monoclinic ZrO2 (P21/c), Os on Zr's site, charge -3, spin 1/2, about C1 symmetry, nucleus: Zr with 7 O at 2.10 to 2.25 Å, 2.9 Å from the atom with the most spin; HSE06 (remark: hardly checked against measurements for such a metal; this charge is never the stable one; the isotropic part is numerically unsure by about 3 MHz; the isotropic part lacks core polarization); ⁹¹Zr principal hyperfine coupling constant of smallest magnitude: -1.04 MHz; intermediate-magnitude principal value of the ⁹¹Zr hyperfine tensor: -4.46 MHz; largest-magnitude principal value of the ⁹¹Zr hyperfine tensor: -5.48 MHz
interstitial O in the Si2N2O/Si(001) interface region, 2.6 Å into the amorphous Si2N2O from interface 2, bonded to 3 Si at charge 0, bonded to 3 Si at charge -2, Fermi level at the VBM of Si, against O2 molecules; HISS (remark: one site in one model; not checked against measurements); ΔH_f (q = 0): -3.15 eV; ΔH_f (q = -2): 1.11 eV
monoclinic HfO2, Sc(Hf)-C(O) associate, charge 0, spin 1/2, on the O site with 3 Hf at a mean 2.08 Å, about C1 symmetry, nucleus: O with 1 C at 1.39 Å, 1 Sc at 2.11 Å and 2 Hf at 2.23 to 2.73 Å, 1.39 Å from the atom with the most spin; HSE06; local p-channel spin population (PAW-sphere projection): 0.079 electrons
bare (110)-oriented tungsten surface, Al atom (in AlCl2; bonded to 2 Cl, and to 4 W of the surface) of the adsorbed product of the step AlCl3 → AlCl2* + Cl*, coverage 0.88 per nm²; r²SCAN+rVV10 (remark: the product may have lower forms); shortest Al–Cl bond: 2.10 Å; longest Al–Cl bond length: 2.31 Å; length of the shortest bond from aluminum to surface tungsten: 2.66 Å; longest Al–W bond length to the surface: 3.14 Å; height h above the top non-H atom of the adsorbate-free slab: 2.1 Å
clean AlN(10-10) surface, ordered monolayer of the phosphonic acid C6H6F9O3P (R-PO(OH)2 → RPO3H* + H*, R = 1H,1H,2H,2H-perfluorohexyl, H* on a surface anion), 3.24 molecules per nm², 1 per cell; optB88-vdW on rev-vdW-DF2 geometries (remark: this kind of calculation missed its lab check; such changes were mostly too negative; protons moved, so the layer isn't quite the equation's product); work function shift relative to the uncoated surface, from the vacuum potential step in the absence of band bending: 2.62 eV
F-43m GaP containing 3.9×10²⁰ cm⁻³ of Si_Ga defects (1.56% of Ga sites), periodic array of neutral dopants, at the undoped r2SCAN lattice, no spin-orbit coupling; TASK on r²SCAN geometries (remark: not checked against measurements); ΔE_VBM (doped minus undoped, host cores aligned): -0.024 eV; VBM spectral weight: 99 %; fraction of the valence band edge state on silicon: 0.1 %; shift of the conduction band minimum on doping, referenced to the host atomic cores: -0.087 eV; spectral weight retained by the conduction band edge: 90 %; Si contribution to the conduction band minimum: 3.5 %
bare (111)-oriented rhodium surface, ordered monolayer of the alkyne C8H6 (R-C≡CH → RCC* + ½ H2, R = phenyl); rev-vdW-DF2 (remark: this kind of calculation missed its lab check); grafting density giving the lowest per-molecule energy (of 3.22, 4.02 and 4.6): 4.02 molecules/nm²
amorphous In-Ga oxide (In:Ga = 2:1), Ga atom (with a share of the trapped electrons; neighbours O at 1.88, 1.91, 1.95 and 2.11 Å; nearest metal Ga at 2.49 Å; 2.09 Å from the defect) at an O vacancy holding one H (charge -1; as H on metal; the missing O was bonded to 2 In and 2 Ga; nearest metals In at 1.9 Å, Ga at 2.1 Å, In at 2.2 Å, Ga at 2.3 Å and Ga at 3.4 Å); HSE06 on r²SCAN geometries (remark: such values missed their lab check; a learned potential made the glass; it may ionize in a larger cell; metals trap two of the electrons, and in HSE06 such forms are almost never as stable as charge +1; includes a lasting rearrangement of the glass); ⁷¹Ga C_Q: -17.4 MHz; η_Q: 0.69
6-layer stack of WS2 in AbA CaC AbA CaC AbA BcB stacking, sites lettered from the bottom, anions in capitals; rev-vdW-DF2 with spin-orbit coupling (remark: not checked against measurements); zone-center VBM energy with the top-side vacuum level set to zero: -5.421 eV; layer-projected weight of the valence band maximum (VBM) on layer 1 from the bottom: 2 %; layer-projected weight of the valence band maximum (VBM) on layer 2 from the bottom: 12 %; layer-projected weight of the valence band maximum (VBM) on layer 3 from the bottom: 26 %; layer-projected weight of the valence band maximum (VBM) on layer 4 from the bottom: 28 %; layer-projected weight of the valence band maximum (VBM) on layer 5 from the bottom: 24 %
CHC(O)CHC(CH)O adsorbate on Ir(100); RPBE//rev-vdW-DF2 (remark: the same calculation in rev-vdW-DF2 missed its lab check); energy of formation from CH4(g), H2O(g) and H2(g): 7.38 eV
clean NiAl(110) surface, ordered monolayer of the carboxylic acid C13H23F3O2 (R-COOH → RCOO* + ½ H2, R = 12,12,12-trifluorododecyl), 2.89 molecules per nm², 1 per cell; rev-vdW-DF2 (remark: not checked against measurements); monolayer formation energy per molecule from the uncoated substrate and the vapor (negative values favorable): -2.46 eV; SAM formation energy per area vs the unfunctionalized surface and gas-phase precursor (favorable when negative): -7.1 eV/nm²; WF of the uncoated surface: 4.92 eV
hydroxylated β-Ga2O3(010) surface with 5.8 terminal and 5.8 bridging OH groups per nm², surface O atom (bonded to H and Ga, and to Hf of the adsorbate; 0.1 Å below the adsorbate-free surface's top heavy atom; one of 2 alike) beside reacted Hf(NMe2)4 (turned into C8H26HfN4 (with H2 from the slab, on O)), coverage 0.73 per nm²; r²SCAN on r²SCAN+rVV10 geometries (remark: other products may be lower); O Bader charge (ground state): -1.31 e; Bader atomic charge q(O) in the core-hole final state, hole charge counted: -0.90 e